{"compound": "magnesite (magnesium carbonate)", "space_group": "R-3c, rhombohedral", "method": "r²SCAN shifted to the HSE06 gap", "refractive index at long wavelengths": 1.64, "electronic permittivity": 2.68, "refractive index at 589 nm": 1.65, "birefringence at long wavelengths": 0.189, "birefringence at 589 nm": 0.198, "Abbe number": 73, "measured": "refractive index 1.65 (magnesite, at 589 nm, mean of the principal indices), size of the birefringence 0.191 (magnesite, at 589 nm, uniaxial negative)"}
{"compound": "triclinic HgGeS3", "space_group": "P-1, triclinic", "method": "r²SCAN+rVV10 shifted to the HSE06 gap", "refractive index at long wavelengths": 2.47, "electronic permittivity": 6.10, "refractive index at 589 nm": 2.62, "birefringence at long wavelengths": 0.306, "birefringence at 589 nm": 0.341, "Abbe number": 12}